Computed values

| formula | space group | theory | result |
|---|---|---|---|
| AgSbSe | P21/c | DFT (r2SCAN) | density ρ 6.70 g/cm³; energy above the convex hull of competing phases 62 meV atom⁻¹; atomization energy per atom 2.75 eV/atom; N(EF) 0.03 per eV per atom |
| tetragonal ZrRuO4 | I4_1md, tetragonal | hybrid DFT (HSE06) | calculated energy band gap 1.57 eV |
| rhombohedral TlOsO3 | R-3, rhombohedral | r²SCAN+rVV10 | E_f -1.04 eV/atom |
| orthorhombic LaAuS | Cmcm, orthorhombic | r²SCAN+rVV10 | atomic volume 23.5 Å3/atom |
| tetragonal Y4CoSi2 | I4/mmm, tetragonal | DFT (r2SCAN) | density ρ 4.76 g/cm³; energy above the convex hull of competing phases 314 meV atom⁻¹; atomization energy per atom 4.68 eV/atom; N(EF) 0.44 per eV per atom |
| rhombohedral MgTe(0001) surface | R-3m, rhombohedral | r²SCAN+rVV10 | ionization energy 5.40 eV |
| rhombohedral Ni4Sb3Te2 | R-3m, rhombohedral | DFT (r2SCAN) | magnetic moment 0.00 μB per atom |
| orthorhombic BaSnNbN3 | P2_12_12_1, orthorhombic | DFT (r2SCAN) | magnetic moment 0.00 μB per atom |
| monoclinic MgBe7S8 | C2, monoclinic | hybrid DFT (HSE06) | calculated energy band gap 4.13 eV |
| triclinic Ti2NbO5 | P-1, triclinic | r²SCAN+U | E_f -3.00 eV/atom |
| Sr2ScRuO6 | P21/c | DFT (r2SCAN) | B0 166 GPa |
| monoclinic Rh2Pt3Zn3 | P2/m, monoclinic | DFT (r2SCAN) | density ρ 14.54 g/cm³; atomization energy per atom 4.47 eV/atom; N(EF) 0.622 per eV per atom |